A (100) slab of tetragonal MgScSe2I in I-4m2 (thickness t = 4.3 Å) was studied in rev-vdW-DF2, where its calculated direct gap Eg,dir equals 1.878 eV.
Within PBE+D3(BJ), a (001) slab of monoclinic ordered Ge0.5Si0.5O2 in P2_1/c (thickness t = 7.0 Å) is found to have an ionization potential (IP) of 7.20 eV.
A (010) slab of orthorhombic ZrTa2C3 in Immm (thickness t = 9.1 Å) was studied in LDA, where its vacuum work function equals 3.53 eV.
Arsenic at the silicon position (AsSi) (site 2 of 2) in orthorhombic TaTi3Si4 in Pmmm (25% As-doped) was studied in GGA-PBE, where its density of states within about 0.4 eV of the Fermi energy equals 0.562 states/eV per atom.
Within GGA-PBE, cubic S in Pm-3m is found to have a density of states within about 0.4 eV of the Fermi energy of 0.503 states/eV per atom.
Within SCAN, cubic RbKPtCl6 in F-43m (remark: doubtful: it includes the strain energy of another functional's geometry) is found to have a mixing energy relative to K2PtCl6 and Rb2PtCl6 in the Fm-3m structure of 1.290 meV per atom.
The neutral nitrogen vacancy (VN) in trigonal Ti4Cr2CN in P-3m1 (supercell size: 32 atoms) was studied in GGA-PBE, where its average outward movement of the atoms coordinating the defect site equals 0.057 Å and its maximum change in position of a host atom equals 0.059 Å.
The (100) surface of TaMoC2 in Imm2 (4.4 Å film) was studied in r²SCAN, where its density of states within about 0.2 eV of the Fermi energy equals 0.635 states/eV per atom.
A (010) slab of monoclinic Cu2InAlO4 in C2/m (thickness t = 6.2 Å) was studied in GGA-PBE, where its surface formation energy equals 0.75 J m⁻².
Within LDA, a (100) slab of orthorhombic HfGeO4 in Cmmm (thickness t = 9.8 Å) is found to have a CBM depth below vacuum of 7.53 eV.
orthorhombic BiSbTe3 in Immm was studied in MACE-MPA-0 (machine-learned potential) (remark: doubtful: it relaxed to a cell whose proportions differ from the given one's by over 8%), where its atomic volume equals 33.5 A^3/atom.
The (110) surface of Sb2AsS2 in C2/m (7.3 Å film) was studied in revPBE+D3(BJ), where its calculated direct gap Eg,dir equals 1.257 eV.
A neutral indium-on-aluminum antisite (InAl) in rhombohedral InAlO3 in R3c (supercell size: 40 atoms) was studied in HSE06@PBE, where its calculated largest gap near EF equals 4.053 eV and its calculated E_LUMO − E_HOMO equals 4.053 eV.
The (100) surface of β-Ga2O3 in C2/m (11.9 Å film) was studied in PBE+D3, where its ionization potential (IP) equals 7.02 eV.
Within LDA, a (001) slab of orthorhombic PdSi (thickness t = 6.0 Å) is found to have a vacuum work function of 4.78 eV.
The (11-20) surface of CdZn3O4 in P3m1 (6.7 Å film) was studied in r²SCAN+D3(BJ) (remark: doubtful: it includes the strain energy of another functional's geometry), where its surface formation energy equals 1.06 J m⁻².